First-principles data

We ran r2SCAN on SiC (F-43m, #216) (relaxed [100] tensile loading at a fixed hydrostatic pressure of −2 GPa, stress and strain measured from equilibrium at that pressure) and found that its smallest silicon–carbon separation at maximum stress between atoms that were neighbours at zero strain is 2.13 Å and its length of the longest original Si–C bond at the stress maximum is 2.13 Å.